Calculated properties

Q: What does harmonic transition-state theory on rev-vdW-DF2 give for the reaction IrCp(CO)2* + H* → Ir(CO)2* + CpH* on Ir(111) (remark: this method missed its lab check on barriers; an adsorbate's ring lies on the surface, and has nearly left its metal; the saddle is only one stage's, and another may be higher; a lower path, on which other bonds change too, may exist; DFT didn't follow the whole path)?
A: The lg(kf/s⁻¹) at 200 °C, site-normalised, unit coverages is 1.0, the lg(kf/s⁻¹) at 300 °C, site-normalised, unit coverages is 3.2 and the lg(kf/s⁻¹) at 400 °C, site-normalised, unit coverages is 4.8.

Task: estimate the DFT-LDA result for ZrO₂:Y,Si (P21/c monoclinic), Y on 12.5% and Si on 6.25% of cation sites, compensating vacancies on 3.12% of O sites (zero stress, one Zr₂₆Y₄Si₂O₆₂ special quasirandom structure (SQS)) (remark: not checked against measurements; the monoclinic phase is strongly distorted).
Answer: mean high-frequency relative permittivity 4.93

Q: What does harmonic transition-state theory on RPBE//rev-vdW-DF2 give for the reaction Ni(CH₂CHCH₂)₂* → Ni(CH₂CHCH₂)(CH₂CCH₂)* + H* on Ni-terminated δ-Ni₂Si(100) (axes b < a < c) precovered with 2.9 CH₂CHCH₂ per nm² (lateral cell area: 1.05 nm²) (remark: the layer rearranges into a higher form than its reference, and a lower one may exist; may be too fast, as any rise to the separated fragments isn't counted; the reactant is unbound in this method, so this means little)?
A: The log10(kf/s⁻¹) at 200 °C is 0.4, the log10(kf/s⁻¹) at 300 °C is 2.5 and the log10(kf/s⁻¹) at 400 °C is 4.0.

Task: estimate the r²SCAN+rVV10 result for a shorted metal-ferroelectric-metal structure of Pca2_1 Hf₀.₅Zr₀.₅O₂(001) with O-terminated RuO₂(100) as top and bottom electrodes (8 cation planes thick, ordered alloy, rutile RuO2 strained to fit the film, abrupt single-domain model, polarization counted from cubic fluorite, with 1 O added for each outermost cation at its top interface, polarized away from the top interface, planes counted from the interface that the polarization points away from) (remark: not checked against measurements).
Answer: average Bader charge of the cations in cation plane 1 2.65 e, average Bader charge of the cations in cation plane 2 2.67 e, average Bader charge of the cations in cation plane 3 2.67 e, average Bader charge of the cations in cation plane 4 2.67 e, average Bader charge of the cations in cation plane 5 2.67 e and average Bader charge of the cations in cation plane 6 2.67 e

Task: estimate the r²SCAN on HSE06 geometries result for the Cl_{C}-B_{Si} associate in 4H-silicon carbide (4H polytype, charge +1, spin 1/2, on the hexagonal site of C and the quasi-cubic site of Si, about C1 symmetry, nucleus: Si with 4 C at 1.89 to 1.91 Å and 1 Si at 2.64 Å, 2.64 Å from the atom with the most spin).
Answer: net unpaired spin inside the atomic Voronoi polyhedron 0.054 electrons

Task: estimate the LDA on r²SCAN+rVV10 geometries result for a free-standing (010) film of 6 cation layers cut from polar orthorhombic (Pca21) ZrO2 (polar axis c, 2×1 cell, bare, doped with 2 Y for Zr and 1 O vacancy per 54 Å² cell, dopants in the middle layers) (remark: not checked against measurements; the doped film is only metastable; includes a rearrangement of a face).
Answer: solution energy relative to bixbyite Y₂O₃ and monoclinic ZrO₂ -0.231 eV per Y and abs. change in face-to-face E_vac offset (doped vs. undoped) 0.09 eV

Task: estimate the r2SCAN meta-GGA result for an O atom (bonded to 1 In and 2 Ga at 1.88 to 2.26 Å) (the lower in coupling of 2 such) in amorphous indium gallium oxide with an atomic In:Ga ratio of 1:1 (quenched sample no. 5, free of defects) (remark: such values missed their lab check; a learned potential made the glass).
Answer: C_Q(¹⁷O) 3.09 MHz and EFG asymmetry parameter η 0.31

Q: What does rev-vdW-DF2//r²SCAN+rVV10 give for the reaction NH2* → NH2(g) (desorption of a radical) at a surface C atom on diamond(001) (2×1), H-covered apart from the site (neighbouring C capped by H, 1.01 nm² simulation cell) (remark: not checked against measurements)?
A: The reaction energy for desorption is 4.15 eV.